Computed values

When a surface Zn atom (bonded to 2 F and O, and to O of the adsorbate; 0.2 Å below the adsorbate-free surface's top heavy atom) beside intact adsorbed iPrOH on wurtzite ZnO(10-10) fluorinated to 11.9 F/nm² (θ = 0.75 nm⁻²) is calculated with r2SCAN on r2SCAN+rVV10 geometries (remark: the surface is metastable, as it has a lower form; a bond of the surface opens), the Bader charge of Zn (ground state) is 1.42 e and the Bader charge of Zn (with the core hole, counting its charge) is 2.02 e.
When Zn_i in hexagonal AlTi2N (P63/mmc) is calculated with r²SCAN, the Bader charge of Zn is -2.39 e, the magnetic moment of Zn is 0 μB, the relaxation volume is 10.3 Å³, the shortest Zn-Al distance is 2.24 Å and the shortest Zn-Ti distance is 2.77 Å.
When Zn substituting for Zr in amorphous Cu50Zr50 (average over sites) is calculated with r²SCAN (remark: a learned potential made the glass), the Bader charge of Zn is -0.28 e, the Bader volume of Zn is 16.8 Å³, the magnetic moment of Zn is 0 μB and the distance from Zn to its nearest atom is 2.61 Å.
We ran r²SCAN on interstitial Zn in amorphous ZrSiO4 (in the +2 charge state, mean over the most stable site of each cell) (remark: a learned potential made the glass) and found that its Bader charge of Zn is 1.37 e and its net spin moment is 0.0 μB.
We ran r²SCAN on an extra Zn atom in amorphous Zr2Al2O7 (charge +2, mean over cells' lowest sites) (remark: a learned potential made the glass) and found that its Bader charge of Zn is 1.33 e and its net spin moment is 0.0 μB.